Relaxed structures from a DFT study of the gas-phase silylation MoBr4 + SiH2Cl2 → Mo(SiHCl2)Br3 + HBr

They can include metastable forms and fragments. Learned potentials proposed many of the starting structures.

The reactants' complex (4 Br, 2 Cl, 2 H, 1 Mo and 1 Si atoms, triplet), relaxed in ωB97X-D3(BJ):
10
pbc="F F F"
Mo 0.422 -1.398 -0.977
Br 0.026 -3.469 0.116
Br -1.411 -0.057 -1.728
Br 2.48 -0.281 -0.581
Br 0.984 -2.289 -3.115
Cl -0.002 2.539 2.819
Si -0.56 1.595 1.108
H 0.32 1.999 0.007
H -1.998 1.801 0.89
Cl -0.261 -0.44 1.462
